{"formula": "Rh13Ir3", "sg": "Amm2", "xc": "DFT-r2SCAN", "average volume of rhodium atoms by Bader partitioning [Å3]": 13.6, "average volume of iridium atoms by Bader partitioning [Å3]": 14.9}
{"formula": "Ca2Ir3O9", "sg": "No. 204", "xc": "DFT-r2SCAN", "cell volume per atom [A^3/atom]": 14.1}
{"formula": "Y3BiAs", "sg": "No. 62", "xc": "r2SCAN+rVV10", "DOS at the Fermi level (SOC included) [per eV per atom]": 0.65}
{"formula": "NpSe2S", "sg": "No. 11", "xc": "r2SCAN+rVV10 shifted to the HSE06 gap", "static index of refraction (electronic only)": 2.93, "optical permittivity ε_opt": 8.57, "refractive index at 589 nm": 3.32, "birefringence Δn at long wavelengths": 0.634, "double refraction for 589 nm light": 0.435, "threshold energy for direct absorption of 1 per micrometer [eV]": 1.33}
{"formula": "BiNpO4(OH)2", "sg": "No. 2", "xc": "DFT-r2SCAN", "closest O–H contact distance [angstrom]": 0.97, "closest Np–O contact distance [angstrom]": 1.91, "closest Bi–O contact distance [angstrom]": 2.32}
{"formula": "Cs3ZnSn4", "sg": "No. 59", "xc": "DFT-r2SCAN", "cell volume per atom [A^3/atom]": 43.1}
{"formula": "BaReF8", "sg": "P4/nmm", "xc": "r2SCAN shifted to the HSE06 gap", "threshold energy for direct absorption of 1 per micrometer [eV]": 3.32, "calculated offset of the absorption onset above the band gap [eV]": 0.01, "threshold energy for direct absorption of 10 per micrometer [eV]": 6.34, "absorption coefficient at 589 nm from direct transitions [per μm]": 0.00, "ideal PCE at 0.5 μm absorber thickness (direct transitions only) [%]": 0.4}
{"formula": "ZrCoNiGa", "sg": "No. 216", "xc": "DFT-r2SCAN", "interband imaginary permittivity ε″ at 0.5 eV": 8.6, "interband imaginary permittivity ε″ at 0.75 eV": 11, "interband imaginary permittivity ε″ at 1 eV": 14, "interband imaginary permittivity ε″ at 1.25 eV": 14, "interband imaginary permittivity ε″ at 1.5 eV": 16, "interband imaginary permittivity ε″ at 2 eV": 33}
{"formula": "Sr2LaSi4", "sg": "Immm", "xc": "DFT-r2SCAN", "elastic stiffness constant C11 [GPa]": 115, "elastic stiffness constant C12 [GPa]": 40.7, "elastic stiffness constant C13 [GPa]": 28.5, "elastic stiffness constant C22 [GPa]": 105, "elastic stiffness constant C23 [GPa]": 29.6, "elastic stiffness constant C33 [GPa]": 109}
{"formula": "K2ThGe2O6", "sg": "C2/m", "xc": "DFT-r2SCAN", "⟨q_Bader⟩(K) [e]": 0.86, "⟨q_Bader⟩(Th) [e]": 2.82, "⟨q_Bader⟩(Ge) [e]": 1.80, "⟨q_Bader⟩(O) [e]": -1.36}
{"formula": "NbMnRuSi", "sg": "No. 216", "xc": "DFT-r2SCAN", "threshold photon energy ħω_ib for interband absorption [eV]": 1.06, "α_s (opaque sample) [%]": 45, "luminous transmittance of a 10 nm thick film [%]": 10, "mean ε2 over 800–2500 nm (interband only, no Drude term)": 2.8}
{"formula": "Ni8GaAs2", "sg": "Immm", "xc": "DFT-r2SCAN", "magnitude of C_Q(As) [MHz]": 13.6, "highest pure quadrupole resonance frequency of arsenic [MHz]": 7.21}
{"formula": "RbFeZrSe3", "sg": "No. 11", "xc": "DFT-HSE06", "calculated E_g^dir [eV]": 0.92}
{"formula": "Dy4Sb3", "sg": "I-43d", "xc": "r2SCAN+rVV10", "enthalpy of formation [eV per atom]": -1.20}
{"formula": "rutile MnO2", "xc": "r2SCAN+U", "elastic stiffness constant C11 [GPa]": 307, "elastic stiffness constant C12 [GPa]": 254, "elastic stiffness constant C13 [GPa]": 157, "elastic stiffness constant C33 [GPa]": 509, "elastic stiffness constant C44 [GPa]": 162, "elastic stiffness constant C66 [GPa]": 257}
{"formula": "Ca4Rh2Ag", "sg": "No. 139", "xc": "DFT-r2SCAN", "partial DOS of Ca 3d states at E_F per eV and Ca atom": 0.35, "partial DOS of Rh 4d states at E_F per eV and Rh atom": 0.30, "partial DOS of Ag 4d states at E_F per eV and Ag atom": 0.021}